Computed values

According to r²SCAN, Pt5GaAs (P4/mmm) has a magnetic moment per atom of 0.00 μB per atom. According to r²SCAN, Nb2Sn (Pnma) has a magnetic moment per atom of 0.00 μB per atom. According to r²SCAN, Cs2Cu2TiSe4 (P42/mcm) has a magnetic moment per atom of 0.00 μB per atom. At the r²SCAN+rVV10 level, Tl2BiIBr4 (Pnma) shows a magnetic moment per atom of 0.00 μB per atom. At the r²SCAN level, CsCl-type MgAg shows a magnetic moment per atom of 0.00 μB per atom. According to r²SCAN, ordered Cs0.5K0.5TaS3 (P1) has a magnetic moment per atom of 0.00 μB per atom. At the GGA-PBEsol level, HgTlBi (P3m1) shows a magnetic moment per atom of 0.00 μB per atom. According to r²SCAN+rVV10, CuFe2GaTe4 (I-42m) has a magnetic moment per atom of 0.00 μB per atom. According to r²SCAN, Mg2SnP2 (P-3m1) has a magnetic moment per atom of 0.00 μB per atom. According to r²SCAN+rVV10, Na2W2O7 (Cmce) has a magnetic moment per atom of 0.00 μB per atom. According to r²SCAN+rVV10, ScHfI6 (R3) (remark: the magnetic order is undecided) has a magnetic moment per atom of 0.12 μB per atom. At the r²SCAN level, pyrite-type PtSb2 shows a magnetic moment per atom of 0.00 μB per atom. At the GGA-PBEsol level, BaCoRuSb2 (I-4m2) shows a magnetic moment per atom of 0.00 μB per atom. According to r²SCAN, NaPd2Si2 (I4/mmm) has a magnetic moment per atom of 0.00 μB per atom. According to r²SCAN+rVV10, LiBCl4 (I-4) has a magnetic moment per atom of 0.00 μB per atom. According to r²SCAN, rock-salt ZnO (Fm-3m) has a magnetic moment per atom of 0.00 μB per atom. As measured, ZnO (P63mc) has a saturation moment per atom of 0.0045 μB (298 K, defect-induced, 480 nm sputtered oxygen-tuned film; thicker films diamagnetic, SQUID magnetometry). At the r²SCAN level, GdMn2H6 (F-43m) shows a magnetic moment per atom of 0.00 μB per atom. According to HSE, LiCoF4 (Cmmm) has a magnetic moment per atom of 0.00 μB per atom. According to r²SCAN, PbGe3Te4 (R3m) has a magnetic moment per atom of 0.00 μB per atom. At the r²SCAN level, Ca5As6P2 (C2/m) shows a magnetic moment per atom of 0.00 μB per atom. According to GGA-PBEsol, Sr3Ir4Ga4 (I-43m) has a magnetic moment per atom of 0.00 μB per atom. At the r²SCAN level, LiTa3Au2H4 (P4/mmm) shows a magnetic moment per atom of 0.00 μB per atom. According to r²SCAN, LiIrGa2 (P4/mmm) has a magnetic moment per atom of 0.00 μB per atom. At the r²SCAN+D4 level, WSe4 (Cm) shows a magnetic moment per atom of 0.00 μB per atom. At the r²SCAN level, WO3 (P6mm) shows a magnetic moment per atom of 0.00 μB per atom. At the r²SCAN level, YNb3O6 (P-62m) shows a magnetic moment per atom of 0.00 μB per atom. According to r²SCAN, Pd6SiAs2 (P-62m) has a magnetic moment per atom of 0.00 μB per atom. At the r²SCAN level, BaAu2Sn2 (P4/nmm) shows a magnetic moment per atom of 0.00 μB per atom. At the r²SCAN level, In5Ga3 (I4/mcm) shows a magnetic moment per atom of 0.00 μB per atom. At the GGA-PBE level, NbTc2Si (Fm-3m) shows a magnetic moment per atom of 0.00 μB per atom. At the r²SCAN level, LaAcO2Te (Cmmm) shows a magnetic moment per atom of 0.00 μB per atom. At the rev-vdW-DF2 level, InOI (Pmmn) shows a magnetic moment per atom of 0.00 μB per atom.